Compound; Symmetry; Case; Functional; Remark; Conductance per unit width in the ballistic limit [G₀/nm]; Ballistic conductance per unit area [×10¹⁵ S/m²]; Ballistic conductance per unit area relative to bulk; Conductivity relative to bulk at the same constant relaxation time
Ta2N; P-3m1; free-standing 1.96 nm thick (0001) film, 12 atomic layers, both faces Ta-terminated and cut 1.26 Å above the next N layer, 300 K, current along [1-100]; DFT (r2SCAN); not checked against measurements; 14.3; 0.567; 0.803; 0.592